Simulation summary

1. interstitial N at the coincidence interface of Si-terminated NiSi2(111) with Ti-terminated TiN(111), Γ = 1/0.88 atoms/nm², 7:12 interface supercell, twisted by 10.9°, TiN lattice strained -2.8% and -2.8%: DFT-r2SCAN (remark: not checked against measurements; an idealized interface, with no sites tried inside the TiN; the conductor would break within itself first) free-surface segregation energy from an interstitial site in bulk NiSi2 (negative if bound), solute on the NiSi2 fracture surface -0.71 eV
2. interfacial hydrogen interstitial in coincidence-matched NiSi2(111)/3C-SiC(111) with Si termination on both slabs, Γ = 1/1.13 atoms/nm², 9:13 interface supercell, twisted by 13.9°, SiC lattice strained 2.9% and 2.9%: DFT-r2SCAN (remark: not checked against measurements; an idealized interface, with no sites tried inside the SiC; the conductor would break within itself first; includes a transfer of charge that parted faces wouldn't have) energy to move a solute from an interstitial site in bulk NiSi2 to the SiC fracture surface (negative if bound) -3.25 eV